Simulation summary

According to r²SCAN, LaNiRhSnAs (P4/nmm, no. 129) has a partial DOS of La 5d states at E_F per eV and La atom of 0.86, a partial DOS of La 4f states at E_F per eV and La atom of 0.10, a partial DOS of Ni 3d states at E_F per eV and Ni atom of 0.87, a partial DOS of Rh 4d states at E_F per eV and Rh atom of 0.65, a partial DOS of Sn 5s states at E_F per eV and Sn atom of 0.042 and a partial DOS of Sn 5p states at E_F per eV and Sn atom of 0.44.

At the r²SCAN level, Sc4PtGa12 (Im-3m, no. 229) shows a partial DOS of Sc 3d states at E_F per eV and Sc atom of 0.33, a partial DOS of Pt 5d states at E_F per eV and Pt atom of 0.066, a partial DOS of Ga 4s states at E_F per eV and Ga atom of 0.037 and a partial DOS of Ga 4p states at E_F per eV and Ga atom of 0.11.